First-principles data

NaYTe4O10 (P42/nbc), with r2SCAN cell and atomic positions | DD-RSH-CAM with spin-orbit coupling | calculated direct band gap: 5.85 eV